Q: What does DFT-PBEsol give for S7 Se1 Sn4 (R3m, rhombohedral)?
A: The effective mass of electrons is 0.39 mₑ.

In experiments on O2 Si1 (amorphous), the electron mass is 0.5 m_e (film, tunnelling effective mass, thermally grown thin oxide, Fowler-Nordheim tunnelling).
Q: What does PBE+D3 give for O2 Si1 (Ima2, orthorhombic) ((001) plane strained biaxially by +1.5%, remaining dimensions unchanged)?
A: The effective mass of electrons is 0.60 mₑ.

Task: estimate the DFT (LDA) result for Ca1 O6 Sr1 Ti1 Zr1 (P-42c, tetragonal) (+2% strain applied along the [001] axis).
Answer: effective mass of electrons 1.11 mₑ

Task: estimate the rSCAN result for corundum-type Lu2S3.
Answer: effective mass of electrons 0.86 mₑ

Task: estimate the DFT (r2SCAN) result for Mg1 S1 (P6_3mc, hexagonal).
Answer: effective mass of electrons 0.28 mₑ

Experimentally, unstrained BaTiO3 (phase not stated) has an electron mass of 10 m_e (smallest effective mass, slightly oxygen-deficient).
Task: estimate the DFT (r2SCAN) result for cubic perovskite BaTiO3 (+0.75% biaxial strain parallel to (001)).
Answer: effective mass of electrons 0.62 mₑ

Q: What does DFT-PBE give for K3PS4 (I-42m)?
A: The effective mass of electrons is 0.51 mₑ.

Q: What does PBE+D3(BJ) give for S1 Se7 W4 (P3m1, trigonal) (-2% strain applied along the [11-20] axis) (remark: doubtful)?
A: The effective mass of electrons is 0.48 mₑ.

Q: What does DFT-PBEsol give for Na2Be2AsSb (P-6m2)?
A: The effective mass of electrons is 0.45 mₑ.

Q: What does DFT-PBEsol give for Ge3 O8 Si1 (C2, monoclinic)?
A: The effective mass of electrons is 0.50 mₑ.

Task: estimate the DFT (LDA) result for Ge1 O6 Si2 (C2, monoclinic) (+1% biaxial strain parallel to (100)).
Answer: effective mass of electrons 0.56 mₑ

Task: estimate the DFT (LDA) result for O2 Pb1 Se1 Zr1 (P4/mmm, tetragonal) (pressurized to 10 GPa).
Answer: effective mass of electrons 0.13 mₑ

Q: What does DFT-PBE give for MgAg6Cl8 (Fm-3m)?
A: The effective mass of electrons is 0.29 mₑ.

Task: estimate the DFT-PBE result for cubic LaAlO3 (-3% strain applied along the [110] axis).
Answer: effective mass of electrons 0.54 mₑ

Q: What does DFT-PBEsol give for Ge1 O4 Si1 (I-4, tetragonal) ((110) plane strained biaxially by +2.4%, remaining dimensions unchanged)?
A: The effective mass of electrons is 0.56 mₑ.

Q: What does DFT-PBEsol give for Al1 As2 Ga1 (P3m1, trigonal)?
A: The effective mass of electrons is 0.07 mₑ.

Task: estimate the DFT-PBE result for O3 Pt1 Zn1 (Cmcm, orthorhombic) (pressurized to 6 GPa).
Answer: effective mass of electrons 0.95 mₑ

Task: estimate the DFT-PBE result for Al2 Hf1 O6 Sr1 (P4/mmm, tetragonal).
Answer: effective mass of electrons 0.59 mₑ

Q: What does DFT-PBEsol give for In2ScAlO6 (R-3)?
A: The effective mass of electrons is 0.33 mₑ.

Task: estimate the DFT-PBEsol result for Ga2 In1 O6 Y1 (R3, rhombohedral).
Answer: effective mass of electrons 0.28 mₑ

Task: estimate the PBE+D3(BJ) result for S5 Se3 W4 (P3m1, trigonal) (-2% biaxial strain parallel to (0001)).
Answer: effective mass of electrons 0.55 mₑ

Q: What does vdW-DF-cx give for CdZnP4 (F222)?
A: The effective mass of electrons is 0.29 mₑ.

Q: What does SCAN give for LuInGa2O6 (R3)?
A: The effective mass of electrons is 0.28 mₑ.

Task: estimate the optB88-vdW result for wurtzite MgTe.
Answer: effective mass of electrons 0.17 mₑ

Task: estimate the DFT-PBEsol result for Ga2Al2GeO8 (C2/m) (-0.5% uniaxial strain along [010]).
Answer: effective mass of electrons 0.34 mₑ

Task: estimate the r2SCAN+D3(BJ)-ATM result for spinel Y2CdS4 (Fd-3m, cubic).
Answer: effective mass of electrons 0.26 mₑ

Task: estimate the DFT-PBE result for Mo3 S8 W1 (Pmm2, orthorhombic) (remark: doubtful).
Answer: effective mass of electrons 0.68 mₑ

Q: What does DFT-PBE give for Ba1 Cl2 (P-62m, hexagonal) (-1.5% strain applied along the [11-20] axis)?
A: The effective mass of electrons is 0.61 mₑ.

Task: estimate the DFT-PBE result for Al1 N4 Sc3 (C2/m, monoclinic) (under +6.75% shear between [100] and [010]) (remark: doubtful: the gap is so narrow that the bands may be inverted).
Answer: effective mass of electrons 0.31 mₑ

Task: estimate the DFT-PBE result for O6 Pb1 Sr2 Zr1 (P4mm, tetragonal) (with the lattice vectors of Sr2ZrTiO6).
Answer: effective mass of electrons 0.28 mₑ

Q: What does DFT-PBE give for Ba2SnTiO6 (P4/mmm) (-0.5% biaxial strain in the (110) plane)?
A: The effective mass of electrons is 0.29 mₑ.

Task: estimate the DFT-PBE result for Ag2 Nb1 O6 Ta1 (R3, rhombohedral).
Answer: effective mass of electrons 0.61 mₑ